First-principles data

formula, symmetry, theory, remark, bulk modulus B_0 [GPa], experiment
ordered In0.5Ga0.5P0.5As0.5, "Pm, #6", PET-OMAD-S (machine-learned potential), -, 64, -
ordered Ba0.5Sr0.5TiO3, "Fm-3m, #225", rigid-ion Morse (force field), -, 165, -
CaMg7O2F12, "Pm, #6", SevenNet-0 (machine-learned potential), -, 80, -
WMoSi4, Cmme, DFT-PBEsol, -, 227, -
MgZnSn2O6, R3, MACE-MPA-0 (machine-learned potential), -, 147, -
In6P3SbAs2, "P31m, #157", GFN1-xTB (tight binding), -, 59, -
Ni (nickel), -, PET-OMat-S (machine-learned potential), -, 207, "bulk modulus 188 GPa (fcc, 0 K)"
AlIn3Ga2Se4S2, Cm, PET-OMat-S+D3(BJ) (machine-learned potential), -, 28, -
HfTa2C3, "Immm, #71", PET-OMAD-S (machine-learned potential), -, 283, -
ordered K1.5Na0.5TeO3, "P-3, #147", DFT-PBEsol, -, 27, -
In2TeSe, P63mc, DFT (LDA), -, 27, -
CoB4, Pnnm, SevenNet-0 (machine-learned potential), -, 209, -
ordered YSc1.5In0.5N3, "Pm, #6", PET-MAD-S 1.6 (machine-learned potential), -, 143, -
HfGeSi4N8, "Pm, #6", GFN1-xTB (tight binding), doubtful: the cell is unstable against strain in DFT, 113, -
ordered Cd0.6Hg0.4Se0.2Te0.8, "I-4m2, #119", PET-OMAD-S+D3(BJ) (machine-learned potential), -, 47, -
A15 Mo3Re, -, SevenNet-0 (machine-learned potential), -, 312, -
ordered Ge0.375Si0.625, "Pm, #6", MACE-MPA-0 (machine-learned potential), -, 80, -
ordered Hg0.8Zn0.2S, "R3m, #160", Stillinger-Weber (force field), -, 77, -
CsPbBrCl2, P4/mmm, DFT-PBEsol, -, 24, -
Fe3Au5, "P2/m, #10", EAM (force field), -, 165, -
Fe2GeS2Se, "Pc, #7", MACE-MPA-0 (machine-learned potential), -, 110, -
CoNiIn2, "P4/mmm, #123", DFT (LDA), -, 159, -
Al2GaN3, "Cmc2_1, #36", MACE-MPA-0 (machine-learned potential), -, 174, -
Sc4O3Se3, R32, DFT-PBE, -, 103, -